With HISS, we obtain for an O vacancy with added 2 H near the interface of amorphous Al2O3 on amorphous InGa3Zn2O8 (0.3 Å into the amorphous InGa3Zn2O8 from interface 1) (remark: one site in one model; not checked against measurements) an E<sub>bind</sub>(2 H) referenced to free atoms, positive for binding, q = +1 for both initial and final states of 3.02 eV, an E<sub>bind</sub>(2 H) referenced to free atoms, positive for binding, q = 0 for both initial and final states of 3.81 eV and a passivation energy gain relative to 2 free H atoms (positive = bound), for the Fermi level at E<sub>C</sub> in a-InGa<sub>3</sub>Zn<sub>2</sub>O<sub>8</sub> of 4.12 eV.